## reaction Ru(tmm)(CO)3* + O* → Ru(tmm)(CO)2* + CO2* on Ru(0001) precovered with 5.0 O per nm², 1.59 nm² cell, tmm: trimethylenemethane
optB88-vdW//rev-vdW-DF2 results
remark: the same calculation in rev-vdW-DF2 missed its lab check on clean surfaces' barriers; the clean surface's cell may differ in width; the clean surface's value is doubtful
energy of the transition state less that on the clean surface, both relative to the gas: 1.22 eV

## Ru on Ta's site in amorphous TaN, mean over sites
RPBE on r2SCAN geometries results
remark: not checked against measurements; a learned potential made the glass; some hops don't start from their lowest state; sites were chosen for an easy hop of the host's atom
barrier to hop into a neighbouring Ta vacancy: 0.57 eV

## m-HfO2 (001) slab in vacuum (P21/c, 6 cation layers), 26 Å² surface cell, 2 HF added to each of the top and bottom faces
r2SCAN+rVV10 results
remark: not checked against measurements; sensitive to the arrangement of H
mean bond length in cation layer 1 (counted from the face with the higher vacuum level): 2.103 Å
mean bond length in cation layer 2 (counted from the face with the higher vacuum level): 2.126 Å
mean bond length in cation layer 3 (counted from the face with the higher vacuum level): 2.125 Å
mean bond length in cation layer 4 (counted from the face with the higher vacuum level): 2.125 Å
mean bond length in cation layer 5 (counted from the face with the higher vacuum level): 2.126 Å
mean bond length in cation layer 6 (counted from the face with the higher vacuum level): 2.102 Å

## Pt3Ga (#127), after r2SCAN structural relaxation
r2SCAN+SOC + Boltzmann transport with a constant mean free path results
remark: not checked against measurements
transverse orbital magnetoresistance Δρ/ρ (averaged over three axes, with field times mean free path at 100 T nm): 1.9 %
transverse orbital magnetoresistance Δρ/ρ (averaged over three axes, with field times mean free path at 1000 T nm): 52 %
longitudinal orbital magnetoresistance Δρ/ρ (averaged over three axes, with field times mean free path at 100 T nm): 0.79 %
longitudinal orbital magnetoresistance Δρ/ρ (averaged over three axes, with field times mean free path at 1000 T nm): 18 %

## bare NiSi (010) substrate (Pnma axes, b < a, c), C atom (in C5H5Mg; bonded to H, 2 C and Mg; one of 5 alike) of reacted MgCp2 (split into C5H5Mg (on Ni) and C5H5 (on Ni and Si)), adsorbed at a surface density of 0.89 × 10¹⁴ per cm²
r2SCAN on r2SCAN+rVV10 geometries results
remark: the thin slab distorts; the surface is metastable, as it has a lower form; other products may be lower; a charge-transfer final state, so the main line may lie higher
Bader charge of C (with the core hole, counting its charge): -1.28 e
adsorbate's gain of Bader electrons with the core hole (which overstates the charge transfer): 0.48

## wurtzite-type GaN with calcium substituted on 16.7% and niobium on 8.33% of the cation sites, unstressed, disorder represented by a single Ga36Ca8Nb4N48 quasirandom cell
DFT-r2SCAN results
remark: the same calculation in HSE06 missed its lab check
computed band gap (counting any defect levels): 1.65 eV

## isolated system of one neutral tellurium atom and one neutral tantalum atom, lowest electronic state located, positive if the negative end points away from Ta
scalar-relativistic r2SCAN results
dipole moment (0.9 Å apart): 0.08 D
dipole moment (1 Å apart): 0.13 D
dipole moment (1.1 Å apart): 0.21 D
dipole moment (1.2 Å apart): -0.68 D
dipole moment (1.3 Å apart): -0.56 D
dipole moment (1.4 Å apart): -0.90 D

## a-InGaZnO (In:Ga:Zn = 4:2:3), Ga atom (neighbours O at 1.80, 1.83, 1.85 and 1.86 Å; nearest metal Ga at 2.97 Å), pristine, quenched model 5
DFT-r2SCAN results
remark: not checked against measurements; a learned potential made the glass
initial-state Ga 1s binding-energy shift (relative to its element's mean in the defect-free film): -0.62 eV

## a-WO3 surface (4.1 OH nm⁻²) representing the native oxide of tungsten, Mo(CO)6 adsorbed, 1.46 nm² periodic slab model
HSE06-D3(BJ)//r2SCAN+rVV10 results
remark: not checked against measurements; one patch of a glass that a learned potential made
molecular adsorption energy (negative if bound): -0.79 eV

## wurtzite-type GaN with magnesium substituted on 25% and silicon on 25% of the cation sites, unstressed, disorder represented by a single Ga24Mg12Si12N48 quasirandom cell
DFT (LDA) results
remark: not checked against measurements
static permittivity perpendicular to c (at fixed strain): 9.60
static permittivity along c (at fixed strain): 10.48

## SrPtGe (P213), r2SCAN structure
r2SCAN+SOC + Boltzmann transport with a constant relaxation time results
remark: the same calculation in r2SCAN missed its lab check on Hall coefficients for a constant mean free path
ordinary weak-field Hall coefficient at 295 K (negative if electron-like): 10.9 ×10⁻¹⁰ m³/C

## thermal ALD of iridium on Ir(111) with Ir(N,N'-dimethylacetamidinate)(CO)2 followed by H2O, doses: 10 Pa for 2 s then 100 Pa for 10 s, with 5 s purges, Me-amd: N,N'-dimethylacetamidinate
a mean-field microkinetic model on RPBE//rev-vdW-DF2 (worse than guessing on published processes) results
remark: this model missed its lab check; the model has no sink for the precursor's carbon, so any that stays limits growth; no sign that the precursor is stable; near this end, growth that counts as self-limited may still rise with the dose
highest temperature of the ALD window (scanned from 50 to 400 °C): 400 °C

## bare Mo(110), reaction HfCl4 → HfCl3* + Cl* at a full inhibitor layer of (dimethylamino)trimethylsilane (bound by SiMe3(NMe2) → SiC5H14N* + ½ H2; 2.0 per nm²), 1.54 nm² cell, gas at 10 Pa
transition-state theory on optB88-vdW//r2SCAN+rVV10 results
remark: not checked against measurements; from a constrained structure, not a true saddle; other bonds change too; the inhibitors move aside, over an unknown barrier; the rate leaves out the wait in a deeper state, so may be far too fast; the top may be a constrained point on the way into the layer; with estimated vibrations
log10 of the net rate per site in s⁻¹, ignoring competing reactions (150 °C): 1.4
log10 of the net rate per site in s⁻¹, ignoring competing reactions (250 °C): 0.5
log10 of the net rate per site in s⁻¹, ignoring competing reactions (350 °C): -1.5

## Si(100)-2×1:H, with a single H on every dimer atom, reaction Si2H6 → SiH2(SiH3)* + H* (opening one of the surface's Si-Si bonds), 1.18 nm² periodic slab model
ωB97M-V//r2SCAN+rVV10 with a CCSD(T) cluster correction results
remark: not checked against measurements
reaction energy (from the separated reactants to the adsorbed products): -0.44 eV

## a-Al2O3, one Ne atom
transition-state theory on rev-vdW-DF2 on r2SCAN+rVV10 geometries results
remark: not checked against measurements; a learned potential made the glass; uncertain by an order of magnitude or more; a real film may be far more permeable
log10 of the permeability in mol/(m s Pa) (dilute gas, 25 °C, median over 5 cells): -66.5
log10 of the permeability in mol/(m s Pa) (dilute gas, 200 °C, median over 5 cells): -47.1
log10 of the permeability in mol/(m s Pa) (dilute gas, 400 °C, median over 5 cells): -37.2

## reaction CH3CCH2(a) → CH3CCH(a) + H(a) on Al-terminated γ-TiAl(110)
harmonic transition-state theory on RPBE//rev-vdW-DF2 results
log10 of the forward rate constant in s⁻¹ (200 °C): 10.9
log10 of the forward rate constant in s⁻¹ (300 °C): 11.3
log10 of the forward rate constant in s⁻¹ (400 °C): 11.6
log10 of the backward rate constant in s⁻¹ (300 °C, per site at unit coverages): 4.3

## wurtzite AlN with Be on 16.7% of the cation sites and Ti on 16.7% of the cation sites, stress-free, one quasi-random Al32Be8Ti8N48 cell
r2SCAN+rVV10 results
static permittivity perpendicular to c (at fixed strain): 10.23
static permittivity along c (at fixed strain): 13.95

## initially bare RuAl(110), after adsorbing 16.0 H per nm², 1.00 nm² cell
r2SCAN+rVV10 results
remark: from a provisional projection; r2SCAN+rVV10's magnetism here may be an artefact
mean ICOHP of the intact back bonds to Ru before the modification (surface Al bonded to 1 H of the added atoms): -1.89 eV
mean ICOHP of the intact back bonds to Ru after the modification (surface Al bonded to 1 H of the added atoms): -1.71 eV

## clean W(110), reaction HfCp(NMe2)3 → C11H22HfN3* + H* (by C-H scission; HfCp(NMe2)3 = (cyclopentadienyl)tris(dimethylamido)hafnium) at a full inhibitor layer of (dimethylamino)trimethylsilane (bound by SiMe3(NMe2) → SiC5H14N* + ½ H2; 2.0 per nm²), 1.48 nm² supercell, gas pressure 10 Pa
transition-state theory on r2SCAN+rVV10 results
remark: not checked against measurements; assumes that the H is carried off; the inhibitors move aside, over an unknown barrier; with estimated vibrations
log10 of the net rate per site in s⁻¹, ignoring competing reactions (150 °C): -12.2
log10 of the net rate per site in s⁻¹, ignoring competing reactions (250 °C): -11.2
log10 of the net rate per site in s⁻¹, ignoring competing reactions (350 °C): -10.6

## amorphous InGaZnO4 of low density (5.53 g/cm³), H atom (neighbours Ga at 1.65 Å (which has 3 O), In at 2.27 Å (5 O); nearest O at 2.57 and 2.78 Å) at an O vacancy holding one H (charge +1; as H on metal; the missing O was bonded to 2 In, 1 Ga and 1 Zn; nearest metals Ga at 1.8 Å, In at 2.2 Å, In at 2.6 Å, Zn at 3.6 Å and Zn at 3.7 Å)
LAK on r2SCAN geometries results
remark: such values missed their lab check, which had only other elements; a learned potential made the glass; includes a lasting rearrangement of the glass
quadrupole coupling C_Q of ²H: 0.052 MHz
field-gradient asymmetry η: 0.23

## second transition state in the aqueous oxidation of the Si-Ge bond of Si(GeH3)3-GeH3 (a cluster model of SiGe) by HO2⁻, 3 further explicit waters, etchant at 1 mol/L, multistep oxidation; at this point: Ge-O forms, Si-Ge breaks and O-O breaks
B3LYP-D4/C-PCM results
Si-Ge distance (bond to the leaving group): 2.524 Å
magnitude of the imaginary frequency: 517 cm-1

## CH3O adsorbed on Pt(111)
rev-vdW-DF2 results
shortest bond from adsorbate O to surface Pt: 2.19 Å
C-H bond length within the adsorbate: 1.10 Å
C-O bond length within the adsorbate: 1.44 Å

## tetragonal (P42/nmc) Hf0.5Zr0.5O2 with Si on 6.25% of the cation sites, clamped to the polar phase's (001) plane at 0% biaxial strain, in its own lowest orientation, one quasi-random Hf15Zr15Si2O64 cell
r2SCAN+rVV10 results
remark: the tetragonal cell is distorted, and is tetragonal only on average
volume per cation site: 33.46 Å³
mean in-plane stress (positive if tensile): 0.4 GPa

## a-GeS2, reaction S-S + HF → S-F + H-S of one molecule with one S-S bond, at one 2.06 Å bond picked for a low transition state, with the attacked S bonded to 2 S, and the leaving S to 1 S and 1 Ge at an angle of 96° to the bond, in the product
r2SCAN+rVV10 results
remark: a learned potential made the glass
Bader charge of the attacked S: 0.59 e
Bader charge of the leaving S: -0.32 e
Bader charge of the molecule's F: -0.66 e
Bader charge of the transferred H: 0.02 e